First-principles data

PdPt5Ag2 (P2/m)
functional: EAM (force field)
transverse speed of sound in a polycrystal: 1.766 km/s
elastic Debye temperature: 239.6 K

MgCdSi2Sb3P (P1)
functional: PET-OMat-S (machine-learned potential)
transverse speed of sound in a polycrystal: 2.304 km/s
elastic Debye temperature: 251.3 K

B2NP (I-42d)
functional: DFT (PBEsol)
transverse speed of sound in a polycrystal: 8.320 km/s
elastic Debye temperature: 1333 K

Sr2CoAuO (P4/mmm)
functional: DFT (PBEsol)
transverse speed of sound in a polycrystal: 2.232 km/s
elastic Debye temperature: 273.7 K

NiPt2B3 (C2/m)
functional: PET-OMat-S (machine-learned potential)
transverse speed of sound in a polycrystal: 2.152 km/s
elastic Debye temperature: 325.5 K

Mn3FeAl4 (P4/mmm)
functional: HSE03
remark: doubtful: it relaxed to a cell whose proportions differ from the given one's by over 8%
transverse speed of sound in a polycrystal: 3.038 km/s
elastic Debye temperature: 411.0 K

Ta3GeAs5 (C2)
functional: PET-OMat-S (machine-learned potential)
transverse speed of sound in a polycrystal: 2.313 km/s
elastic Debye temperature: 300.4 K

Mg2Zn3CdO6 (P1)
functional: MACE-MPA-0+D3(BJ) (machine-learned potential)
transverse speed of sound in a polycrystal: 2.701 km/s
elastic Debye temperature: 388.6 K

YAg (Cmcm)
functional: BEEF-vdW
transverse speed of sound in a polycrystal: 1.532 km/s
elastic Debye temperature: 175.7 K

In3BiSb4O12 (P1)
functional: DFT (PBEsol)
transverse speed of sound in a polycrystal: 1.788 km/s
elastic Debye temperature: 224.0 K

Au4SnSiS6 (Cm)
functional: DFT (PBEsol)
transverse speed of sound in a polycrystal: 1.018 km/s
elastic Debye temperature: 116.2 K

MgZn3Se4 (P-43m)
functional: PET-OMat-S (machine-learned potential)
transverse speed of sound in a polycrystal: 2.300 km/s
elastic Debye temperature: 263.6 K